{"compound": "cubic boron arsenide", "space_group": "F-43m", "system": "erbium on the boron site", "method": "DD-RSH-CAM", "distance from the Er atom to its nearest neighbour, As (charge +2) [Å]": 2.48, "displacement of the Er atom from the lattice site (charge +2) [Å]": 0.93, "distance from the Er atom to its nearest neighbour, As (charge +1) [Å]": 2.51, "displacement of the Er atom from the lattice site (charge +1) [Å]": 0.90, "distance from the Er atom to its nearest neighbour, As (charge 0) [Å]": 2.45, "displacement of the Er atom from the lattice site (charge 0) [Å]": 1.08}